[HSE06 hybrid DFT] NbPt6Ni2 [C2/m], (100) surface, 22.0 Å film: computed band gap Eg = 0.0 eV